| formula | space group | system | functional | remark | result |
|---|---|---|---|---|---|
| Be4OS3 | Pmn21, #31 | - | r²SCAN+rVV10 | - | W_ad on Ag(111) (r²SCAN+rVV10) 0.54 J/m2; adhesion-to-cohesion ratio for contact with silver (111) at the r²SCAN-rVV10 level 0.23 |
| Ti5Al2C3(0001) deposited on GeAsSe(001) | - | - | r²SCAN+rVV10 | - | minimum interfacial distance 2.45 Å; interface dipole potential step ΔV -0.109 eV |
| I4/mmm NbPd3(001) on P63/mmc Hf3Al3C5(0001) | - | - | r²SCAN+rVV10 | - | work of separation W_sep 3.91 J/m2; minimum interfacial distance 2.46 Å; CPD 1.48 eV |
| Au3Ir/HfSiO4 | - | - | r²SCAN | a learned potential made the glass | separated-electrode WF 5.10 eV; work of adhesion W_ad for rigid separation 0.290 J/m2 |
| ZnSe(110) covered by GdScO3(001) | - | - | r²SCAN+rVV10 with HSE06 band edges | 4f levels left out | VBM of the film relative to the substrate -1.34 eV; CBM of the film relative to the substrate 2.60 eV |
| BiPO4(10-10) deposited on SnO2(110) | - | - | r²SCAN+rVV10 | - | minimum interfacial distance 2.09 Å |
| YTaN2 | Pnma | (112) surface | r²SCAN | - | work function φ 3.58 eV |
| Ta2GaC(0001)/WS2(0001) Schottky contact | - | - | r²SCAN+rVV10 with HSE06 band edges | this method failed a lab check: a barrier's change between two metals on one substrate | electron injection barrier 0.646 eV; hole injection barrier 0.858 eV |